crystal & symmetry & functional & remark & top zone-centre optical mode [cm^-1] \\
\hline
Mg$_2$InN & R-3m & GGA-PBEsol & without LO-TO splitting & 490 \\
ordered CdS0.25Se0.25Te0.5 & P-4m2 & GGA-PBEsol & without LO-TO splitting & 241 \\
TiBi$_2$FeO$_6$ & R3 & r²SCAN & without LO-TO splitting & 662 \\
C$_4$H$_{10}$N$_4$Se$_2$ & P2$_1$/c & r2SCAN+D3(BJ)-ATM & without LO-TO splitting & 3545 \\